Simulation summary

DFT-PBEsol gives wurtzite AlN co-doped with Zn (4.17% of cation sites) and Zr (4.17% of cation sites) (stress-free, one quasi-random Al44Zn2Zr2N48 cell, single domain) (remark: the same calculation in r2SCAN+rVV10 missed its lab check) a piezoelectric strain coefficient d33 of 7.5 pm/V, a piezoelectric strain coefficient d31 of -3.0 pm/V, a piezoelectric strain coefficient d15 of -3.4 pm/V and an effective d33,f of a film clamped by its substrate, along c of 5.36 pm/V.
DFT-PBEsol gives a single Mo adatom on the Ru(0001) surface alloy with 25 at.% Bi in the outermost layer (remark: the adatom is metastable, as it's lower once it enters or rearranges the surface; the clean slab's structure differs between functionals; the added element's arrangement is assumed) an energy change for site exchange with a surface atom of -2.599 eV.
HSE06-D3(BJ)//r2SCAN+rVV10 predicts that the reaction 2 As (top layer) → As2(g) + a dimer vacancy (desorption of a group V dimer) at the two atoms of one dimer (bare As and bare As) on clean Si(001)-(2×1) surface, εxx = εyy = +3.0% (2.51 nm² cell) (remark: not checked against measurements; no saddle was found) has an activation energy relative to the initial point of the path of 5.62 eV and an Ea,overall incl. desorption (largest energy increase from any state to a later one) of 5.66 eV.
r2SCAN+rVV10 gives CoCp(CO)2 adsorbed on 4H-SiC(0001), with one OH on each top Si atom (coverage 1.02 per nm², intact) (remark: an idealized termination) an adsorption-induced deformation energy of the surface of 0.04 eV, an E(adsorbate in adsorbed geometry) − E(relaxed free adsorbate) of 0.00 eV, an interaction energy of the deformed adsorbate and surface of -0.62 eV and an Ec^nl contribution to E_ads of -0.39 eV.
DFT (LDA) gives Zr-doped monoclinic HfO2 (P21/c, 50% of cation sites) with the dopants successively filling adjacent cation planes perpendicular to the a axis of the polar phase (stress-free, Hf16Zr16O64 cell) a smallest pseudocubic lattice constant of 5.066 Å, an intermediate edge length of the pseudocubic cell of 5.162 Å and a max(apc, bpc, cpc) of 5.227 Å.
DLPNO-CCSD(T)/CBS//B3LYP-D4 plus ωB97M-V/SMD solvation gives the aqueous cleavage of the Si-N bond of Si(NH2)2F-NH2 (a cluster model of silicon nitride) by HF2⁻ (3 further explicit waters, etchant at 1 mol/L, associative path) (remark: this method missed its lab check; the change with temperature is unreliable; ωB97M-V's Si-N barriers are far below those from measured etch rates) a log₁₀(k_TST/s⁻¹) per bond (80 °C, [etchant] = 1 M) of 4.8.
r2SCAN+rVV10 gives a Mo atom (in Cl3MoO; bonded to O and 3 Cl, and to Co of the surface) of the adsorbed product of the step MoOCl4 → MoOCl3* + Cl* on clean Co(0001) (coverage 1.19 per nm²) (remark: the product may have lower forms) a bond distance R(Mo–O) of 1.98 Å, a shortest Mo–Cl bond length of 2.37 Å, a largest bonded Mo–Cl distance of 2.59 Å, an adsorbate–substrate bond distance d(Mo–Co) of 2.23 Å and a vertical distance above the highest heavy atom of the adsorbate-free surface of 1.9 Å.
ωB97M-V with measured sublimation enthalpies predicts that the reaction 2 MoO2Br2(g) + SiH(CH3)3(g) → Mo(s) + MoOBr2(g) + SiBr2(g) + 3 CO(g) + 5 H2(g) (remark: this method missed its lab check) has an enthalpy change of the reaction at 298 K of 5.67 eV.